Within PBE, the (10-10) surface plane of hcp scandium (space group P63/mmc) (film thickness 17.2 Å) is found to have a mean nearest-neighbour distance of 3.176 Å, a slab thickness between the outermost nuclei of 15.16 Å and a shortest interatomic distance of 3.112 Å.
The (100) surface plane of HgCd3MgTe5 (space group Imm2) (film thickness 7.0 Å) was studied in PBE, where its mean nearest-neighbour distance equals 2.809 Å, its slab thickness between the outermost nuclei equals 5.103 Å and its shortest interatomic distance equals 2.757 Å.
Within LDA, the (100) surface of LiAg3 (space group I4/mmm) (5.9 Å film) is found to have a mean nearest-neighbour distance of 2.731 Å, a slab thickness between the outermost nuclei of 4.067 Å and a shortest interatomic distance of 2.686 Å.
Within PBEsol, the (11-20) surface plane of NbTiN2 (space group P-6m2) (film thickness 8.7 Å) is found to have a mean nearest-neighbour distance of 2.073 Å, a slab thickness between the outermost nuclei of 7.166 Å and a shortest interatomic distance of 1.946 Å.
Within PBE, the (11-20) surface plane of MoW6 (space group R-3) (film thickness 11.9 Å) is found to have a mean nearest-neighbour distance of 2.648 Å, a slab thickness between the outermost nuclei of 10.67 Å and a shortest interatomic distance of 2.529 Å.
The (001) surface of MgSnO3 (space group C2/m) (12.0 Å film) was studied in PBEsol, where its mean nearest-neighbour distance equals 1.965 Å, its slab thickness between the outermost nuclei equals 10.61 Å and its shortest interatomic distance equals 1.900 Å.
Within PBE, the (11-20) surface plane of In2CTe (space group R3m) (film thickness 4.0 Å) is found to have a mean nearest-neighbour distance of 2.312 Å, a slab thickness between the outermost nuclei of 2.680 Å and a shortest interatomic distance of 2.128 Å.
Within PBE+D3(BJ), a freestanding sheet of diarsenic triselenide (As2Se3) (space group C2/m) (number of layers: 3) is found to have a mean nearest-neighbour distance of 2.536 Å, a z_max − z_min of the atomic positions of 19.02 Å and an average spacing between adjacent layers of 6.612 Å.